Ti3In2Ga3 [P-6m2, No. 187] by DFT (LDA) => N(E) within ~0.2 eV of EF 0.738 states/eV per atom
Mg2TlInH6 [P4/mmm, No. 123], biaxially strained by +3.6% in the (100) plane by DFT-PBE => average volume per atom 13.6 A^3/atom